Calculated properties

r²SCAN+rVV10 shifted to the HSE06 gap run on sodium protactinium plutonium selenide (Na3PaPu3Se8) (No. 166) finished: refractive index at 589 nm (across c) = 2.09, refractive index at 589 nm (along c) = 2.31